Simulation summary

| Compound | Symmetry | Case | Method | Remark | Substitutional energy [eV] |
|---|---|---|---|---|---|
| SnPb5S5Se | P3m1, #156 | Te on the Se site, 1 in 4 | r2SCAN meta-GGA | - | 0.51 |
| ZrBi2CaO6 | R3, #146 | Sn on the Bi site (site 2 of 2), 1 in 8 | PET-OMat-S (machine-learned potential) | - | 0.56 |
| ZrTi4N2 | R-3m | Fe substituting for Ti (site 2 of 2), 1 in 16 | DFT (PBEsol) | - | 1.90 |
| Ca6In2O | Fm-3m | S substituting for O, 1 in 4 | r2SCAN meta-GGA | - | 2.47 |
| TiAl3-type Pd3In | I4/mmm | Sn substituting for In, 1 in 8 | PET-OMat-S (machine-learned potential) | - | -0.22 |
| hexagonal TiB2 | - | Ge on the Ti site, 1 in 8 | rMS-RPBEl | doubtful: it includes the strain energy of another functional's geometry | 6.87 |
| Tl2ScKI6 | R3, #146 | Cl on the I site (site 1 of 2), 1 in 18 | SevenNet-l3i5 (machine-learned potential) | - | -0.95 |
| Y2Ba2Ge2O | I4/mmm, #139 | S on the O site, 1 in 5 | SevenNet-l3i5+D3(BJ) (machine-learned potential) | - | 2.18 |